Calculated properties

We ran r2SCAN on Nb2Cu3Ga in P63/mmc and found that its volume per atom is 14.0 Å³ per atom.

When PrCuSi (AlB2 type, P6/mmm) is measured, the saturation moment per atom is 0.673 μB. We ran r2SCAN on PrCuSi in P63/mmc (remark: 4f moments left out) and found that its magnetic moment is 0.00 Bohr magnetons per atom.

We ran r2SCAN+U on Ca3AgV4(PO4)8 in C2/m and found that its volume per atom is 11.9 Å³ per atom.

We ran G0W0 from r2SCAN (with r2SCAN's spin-orbit coupling added) on ZnBeGe2N4 in I-4 and found that its calculated minimum direct band gap (G0W0+SOC) is 4.13 eV and its calculated offset of the smallest direct gap above the band gap in G0W0 with SOC is 0.00 eV.

We ran r2SCAN+rVV10 on InAsO3 in R3m and found that its magnetic moment is 0.00 Bohr magnetons per atom.

We ran r2SCAN on Mg4SiS6 in Cc and found that its crystal density is 2.23 g cm⁻³, its energy relative to competing phases is 44 meV per atom and its cohesive energy Ec is 4.06 eV atom⁻¹.

We ran PBE0 on pyrochlore Y2Ge2O7 in Fd-3m and found that its E_form is -2.72 eV atom⁻¹.

We ran r2SCAN on CoIr3 in I4/mmm and found that its average energy of a set of vacancies is 2.09 eV.

When Hg7Cd24TcTe32 in P-43m is calculated with r2SCAN+rVV10, the E_form is -0.39 eV atom⁻¹.

We ran r2SCANh on Mg16RhSn15O48 in R3 and found that its volume per atom is 11.1 Å³ per atom.

When Co2Si3 in P-3m1 is calculated with r2SCAN, the crystal density is 5.81 g cm⁻³, the energy relative to competing phases is 60 meV per atom, the cohesive energy Ec is 5.06 eV atom⁻¹ and the density of states at the Fermi energy is 0.32 per eV per atom.

We ran DD-r2SCANH with spin-orbit coupling on AsIO5 in Cc and found that its calculated Eg is 4.81 eV.